Computed values

Crystal & Space group & Case & Method & Remark & Result \\
\hline
wurtzite gallium nitride & - & Cd$_{\mathrm{Ga}}$-Mn$_{\mathrm{Ga}}$ pair, charge -1, spin 2, about Cs symmetry, nucleus: Ga with 4 N at 1.95 Å, 3.18 Å from the atom with the most spin, mean of 2 alike & r2SCAN on HSE06 geometries & the sign means little, as η is near 1 & ⁶⁹Ga quadrupolar coupling constant C$_{Q}$ -1.66 MHz \\
β-gallium(III) oxide & C2/m & Be$_{\mathrm{Ga}}$-V$_{\mathrm{O}}$ pair, charge 0, spin 1/2, on the Ga site with 4 O at a mean 1.84 Å and the O site with 3 Ga at a mean 1.91 Å, about Cs symmetry, nucleus: Ga with 4 O at 1.83 to 1.88 Å, 3.42 Å from the atom with the most spin & HSE06 & this charge is never the stable one & ⁶⁹Ga quadrupolar coupling constant C$_{Q}$ 16.7 MHz; asymmetry of the EFG tensor 0.53; local spin population from Voronoi analysis 0.015 electrons; local s-channel spin population (PAW-sphere projection) 0.007 electrons; N$_{p}$↑ − N$_{p}$↓ in the atom's PAW sphere 0.006 electrons; d contribution to the site's PAW-sphere spin magnetisation 0.001 electrons \\